crystal & system & method & remark & lowest resonant phonon-scattering frequency (sharp or broad, from the scattering phase shifts) [THz] \\
\hline
zinc-blende silicon carbide & Au_C, charge +3 & HSE06 (partly with r²SCAN force constants) + T-matrix & not checked against measurements; the defect's scattering is probably a little low; a charged defect's resonance can depend on the cell's size; from a small supercell, whose images affect the defect strongly & 2.3 \\